* La3Y2C (P63/mmc): r2SCAN density 5.54 g/cc, crystal binding energy relative to isolated atoms 4.79 eV atom⁻¹, density of states at the Fermi level 0.87 per eV per atom
* YAlO3 (P63cm): r2SCAN density 4.67 g/cc, crystal binding energy relative to isolated atoms 6.79 eV atom⁻¹; vs observed: YAlO3 (perovskite, Pnma): density = 5.35 g/cm³ (from unit-cell volume)
* LuAgSe2 (R-3m): HSE06 calculated bandgap 2.60 eV
* MoTeO6 (Pc): r2SCAN static k value 26.7
* Bi2O2(CN2) (Cmce): r2SCAN+rVV10 ΔE_f -0.57 eV atom⁻¹
* RbAcSn2O6 (Cm): r2SCAN calculated bandgap 1.93 eV
* cubic TlPbLuF6 (F-43m, no. 216): r2SCAN average volume per atom 21.0 Å^3/atom
* Ac2Zr3O9 (Pmma): PBE0 calculated bandgap 5.94 eV